| Compound | Symmetry | Case | Method | Remark | Result |
|---|---|---|---|---|---|
| SrMg3Cu8 | P3m1, trigonal | Zn on the Cu site (next to 6 Cu, 3 Mg and 3 Sr), 1 in 24 | DFT-r2SCAN | - | lattice parameter a 5.042 Å; c-axis lattice parameter 8.386 Å; avg. dopant–NN distance (12 neighbors) 2.828 Å; atomic volume change ΔΩ/Ω_0 0.485 % |
| K2NaZnF6(110) surface | Fm-3m, cubic | 8.8 Å film | DFT (LDA) | - | electronic density of states near the Fermi level (within about 0.2 eV) 0.693 states/eV per atom |
| Ga2AlPSb2 | I-4m2, tetragonal | neutral Sb antisite on the Ga site, 30-atom cell, from the pure elements | r2SCAN+D3(BJ)-ATM | doubtful: it includes the strain energy of another functional's geometry | formation energy E_f 1.61 eV |
| MnNiSe2O8 | P-3m1 | neutral Se vacancy, 36-atom cell | PBEsol+DMFT | not the ground state | largest long-lived d-shell local moment in the paramagnetic state 4.337 μB; maximum short-time (τ = 0) d-shell moment 4.411 μB |
| Fe3PdNi4 | Pmma, orthorhombic | neutral Pd antisite on the Fe site (site 1 of 3), 32-atom cell | DFT-PBEsol | - | electronic density of states near the Fermi level (within about 0.4 eV) 0.872 states/eV per atom; spin polarization near the Fermi level -51.02 %; net μ_spin per cell 41.68 μB; largest local magnetic moment (spin contribution) 2.829 μB |
| Pt | I4/mmm, tetragonal | Lu substitutional, 1 in 36 | r2SCAN+SOC | doubtful: it includes the strain energy of another functional's geometry | substitution energy E_sub -4.03 eV |
| MgZnAg4Si2S8 | Amm2, orthorhombic | - | DFT-r2SCAN | - | volume 21.2 Å³/atom |
| Nb2V3Al | R-3m | neutral Al-on-Nb antisite, 24-atom cell | DFT-PBEsol | - | electronic density of states near the Fermi level (within about 0.4 eV) 1.012 states/eV per atom |